orthorhombic InNi$_2$P [Pmmn] | DFT (r2SCAN) | electrons per atom (filled shells, Ni 3d) 8.8 | band centre from the Fermi level (filled shells, Ni 3d) -2.51 eV | electrons per atom (filled shells, In 5s) 1.3 | band centre from the Fermi level (filled shells, In 5s) -5.78 eV | electrons per atom (filled shells, In 5p) 2.1 | band centre from the Fermi level (filled shells, In 5p) -3.76 eV
SnMnLa₂Se₅ [Cmc2₁] | r2SCAN+rVV10 | energy of formation -1.6 eV/atom
rhombohedral Al$_2$ZnBa [R3m] | DFT (r2SCAN) | plasma frequency 3.76 eV | rms Fermi velocity 5.38 ×10⁵ m/s | resistivity times mean free path 20.6 ×10⁻¹⁶ Ω m² | lowest plasma frequency 2.90 eV | highest plasma frequency 4.13 eV | resistivity times mean free path along best axis 17.8 ×10⁻¹⁶ Ω m²
CaPd6As4 [P-6m2] | DFT (r2SCAN) | bulk modulus 132 GPa
hexagonal InCoHf [P$\bar{6}$2m] | DFT (r2SCAN) | nearest neighbours (Co–In) 2.58 Å | nearest neighbours (Hf–Co) 2.80 Å
trigonal ordered Hf$_{0.75}$Ti$_{0.25}$Cr$_2$ [P3m1] | DFT (r2SCAN) | states at the Fermi level 0.55 per eV per atom
Li5NAt2 [Immm] | hybrid DFT (HSE06) | calculated least direct gap 2.90 eV | calculated band gap with spin-orbit coupling 2.49 eV | calculated least direct gap with spin-orbit coupling 2.49 eV
orthorhombic IrLaSr$_2$ [Amm2] | r2SCAN+rVV10 | mean Bader charge (Sr) 0.74 e | mean Bader charge (La) 0.64 e | mean Bader charge (Ir) -2.12 e